Computed values

With HSE06, we obtain for C<sub>12</sub>H<sub>12</sub>B<sub>2</sub>N<sub>4</sub> (P2<sub>1</sub>/c) a theoretical energy gap of 4.00 eV.

Calculations on F<sub>6</sub>K<sub>2</sub>SnZn (R-3) with r2SCAN yield a VB1–VB2 splitting of 2.36 eV.

With r2SCAN, we obtain for Ga<sub>3</sub>InLa<sub>3</sub> (C2/m) an ω<sub>p</sub> of 1.63 eV, an rms band velocity at the Fermi level of 2.19 ×10⁵ m/s, a ρ<sub>0λ</sub> product of 47.0 ×10⁻¹⁶ Ω m², a smallest principal plasma frequency of 1.33 eV, a highest plasma frequency ω<sub>p</sub> in any direction of 1.82 eV and a best-axis ρλ of 38.5 ×10⁻¹⁶ Ω m².

With r²SCAN with spin–orbit coupling, we obtain for C<sub>13</sub>H<sub>22</sub>SSi<sub>2</sub> (P-1) a VB spin splitting of 0.00 meV, a spin-splitting coefficient α<sub>VB</sub> of 0.00 eV Å, a conduction band spin-splitting energy of 0.00 meV and a spin-splitting coefficient α for conduction electrons of 0.00 eV Å.

Calculations on Mn3CoP4 (Pm) with r2SCAN yield a bulk modulus K of 124 GPa.

With r2SCAN, we obtain for Ni5SiAs (P4/mmm) an atomic volume of 11.6 Å³ per atom.

Calculations on Ti2RhAu (P4/mmm) with r2SCAN yield a shortest Ti–Rh distance of 2.68 Å and a shortest Ti–Au distance of 2.87 Å.

Calculations on Sb-121 Moessbauer spectrometry of CaPd<sub>6</sub>Sb (P4/mmm) with r2SCAN yield a Sb Mössbauer isomer shift with respect to InSb of 0.41 mm/s, a Sb quadrupole coupling constant of 1.29 mm/s, a zz component of the Sb electric-field-gradient tensor in its principal axis system of -2.94 ×10²¹ V/m² and an asymmetry parameter of the electric field gradient at Sb of 0.00.